Calculated properties

[PBEsol+DMFT] Ag5CoSn2 [R3m]: largest persistent d-electron local moment in the paramagnet = 0.683 μ_B, maximum instantaneous local moment of a d shell = 1.488 μ_B, quasiparticle mass enhancement = 1.722